rev-vdW-DF2 gives C2 adsorbed on the Ir (100) facet a total net Bader charge summed over the adsorbate atoms of -0.59 e, an adsorption-induced work function shift Δφ for a surface area of 1.19 nm² per adsorbate of 0.04 eV and a highest harmonic vibrational frequency of the adsorbate of 1121 cm^-1.
rev-vdW-DF2 predicts that atomic Cl adsorbed on Ru/Si-terminated CsCl-type RuSi(110) precovered with 14.4 Si per nm² (supercell area of 0.97 nm²) (remark: the surface itself rearranges) has a total net Bader charge summed over the adsorbate atoms of -0.74 e, an adsorbate-induced work function change of 0.49 eV and a highest harmonic vibrational frequency of the adsorbate of 316 cm^-1.